Simulation summary

r²SCAN run on hexagonal YAuZn (No. 189) finished: unscreened plasma frequency = 4.26 eV, root mean square (RMS) electron velocity on the Fermi surface = 4.96 ×10⁵ m/s, bulk resistivity × electron mean free path = 15.6 ×10⁻¹⁶ Ω m², minimum plasma frequency = 3.70 eV, ħω_p (max) = 5.21 eV, ρλ along the most favorable axis = 9.17 ×10⁻¹⁶ Ω m²
HSE06 run on monoclinic ThCF (No. 12) finished: computed band-gap energy (incl. SOC) = 0.00 eV
r2SCAN+U run on monoclinic Ni3(AsO4)2 finished: mean net atomic charge of Ni from Bader analysis = 1.39 e, mean net atomic charge of As from Bader analysis = 2.79 e, mean net atomic charge of O from Bader analysis = -1.22 e
r2SCAN+U+rVV10 run on monoclinic FeSbO2Br (No. 4) finished: electron occupation of the 2p subshell per oxygen atom = 5.1, centre of gravity of the occupied O 2p states with respect to the top of the valence band = -4.40 eV, electron occupation of the 4p subshell per bromine atom = 5.6, centre of gravity of the occupied Br 4p states with respect to the top of the valence band = -2.83 eV
r²SCAN run on orthorhombic LaAcMgO4 (No. 63) finished: electron effective mass = 0.55 mₑ
r²SCAN run on cubic Y12Co6Ge (No. 204) finished: number of interstitial electrons per formula unit = 1.46
r2SCAN+rVV10 run on monoclinic C12H6Br2Cu2FeN8 (No. 15) finished: mean atoms-in-molecules (AIM) basin volume for Cu = 13.3 Å^3, mean atoms-in-molecules (AIM) basin volume for Fe = 7.5 Å^3, mean atoms-in-molecules (AIM) basin volume for C = 10.7 Å^3, mean atoms-in-molecules (AIM) basin volume for N = 14.4 Å^3, mean atoms-in-molecules (AIM) basin volume for H = 5.8 Å^3, mean atoms-in-molecules (AIM) basin volume for Br = 35.7 Å^3
r²SCAN run on trigonal LaYCu2Si2 (No. 164) finished: E_f = -0.71 eV/atom
r²SCAN run on CaGa2Al6 (P4/mmm) finished: unscreened plasma frequency = 6.64 eV, root mean square (RMS) electron velocity on the Fermi surface = 9.00 ×10⁵ m/s, bulk resistivity × electron mean free path = 10.9 ×10⁻¹⁶ Ω m², minimum plasma frequency = 4.36 eV, ħω_p (max) = 7.52 eV, ρλ along the most favorable axis = 8.87 ×10⁻¹⁶ Ω m²
r²SCAN run on hexagonal Sr7H12Br2 (No. 174) finished: in-plane (ab) electron effective mass = 3.6 mₑ, c-axis electron effective mass = 2.4 mₑ
r²SCAN run on tetragonal La2RhPd3Al4 (No. 115) finished: cell volume per atom = 19.4 Å³ per atom
r²SCAN run on V2Au3Sb4 (P63/mmc) finished: E_f = -0.08 eV/atom
r²SCAN run on rhombohedral Sc4HfN4 (No. 166) finished: width of the energy range where the principal components of Re ε differ in sign = 0.00 eV, mean imaginary dielectric constant ε₂ due to interband transitions at wavelengths of 800 to 2500 nm = 28
r²SCAN run on La2NbPt3Si4 (P-4m2) (remark: metallic, and in good metals electrons carry most of the heat) finished: ratio of bulk to shear moduli (K/G) = 2.39, longitudinal sound velocity vL = 4.89 km s⁻¹, transverse elastic wave velocity vt = 2.53 km s⁻¹, average sound velocity = 2.83 km s⁻¹, Debye temperature (ΘD) = 317 K, glass limit of κ_lat = 0.78 W/mK
r2SCAN + spin-orbit coupling run on rhombohedral Rb2KGa3F12 (No. 166) finished: valence-band spin-splitting energy = 0.00 meV, valence-band spin-splitting constant = 0.00 eV Å, conduction band spin-splitting energy = 0.00 meV, SOC-induced spin-splitting parameter α (conduction band) = 0.00 eV Å
r²SCAN run on MnCo2ZnC (P4/mmm) finished: shortest Co–C distance = 1.88 angstrom, shortest Mn–C distance = 1.96 angstrom, shortest Mn–Zn distance = 2.66 angstrom